According to r²SCAN+D3(BJ), SrGa<sub>2</sub>O<sub>4</sub> (strontium gallium oxide) (C2, No. 5) has an ε<sub>∞</sub> (isotropic average) of 3.171 and an isotropically averaged refractive index n(λ → ∞) of 1.781.
At the r²SCAN+D3(BJ) level, RbCdYBr<sub>5</sub>Cl (P1, No. 1) shows an ε<sub>∞</sub> (isotropic average) of 2.870 and an isotropically averaged refractive index n(λ → ∞) of 1.694.
According to DFT (PBEsol), Li2MgZnSb2 (P-4m2) (remark: doubtful) has an ε<sub>∞</sub> (isotropic average) of 12.39, an average κ<sub>L</sub> at 300 K of 4.042 W m-1 K-1, a lattice contribution to the thermal conductivity normal to the c axis at 300 K of 4.114 W m-1 K-1, a lattice thermal conductivity κ<sub>L</sub> along c at 300 K of 3.898 W m-1 K-1, a κ<sub>l</sub>,avg (300 K, no isotope scattering) of 4.130 W m-1 K-1 and an isotropically averaged refractive index n(λ → ∞) of 3.520.
In experiments on unstrained TiO2 (rutile, P42/mnm), the electronic permittivity is 7.3 (square of refractive index) and the refractive index is 2.903 (at 589 nm, higher of two principal indices). At the DFT (PBEsol) level, rutile TiO<sub>2</sub> (+3.6% shear strain between [110] and [001]) shows an ε<sub>∞</sub> (isotropic average) of 7.897 and an isotropically averaged refractive index n(λ → ∞) of 2.810.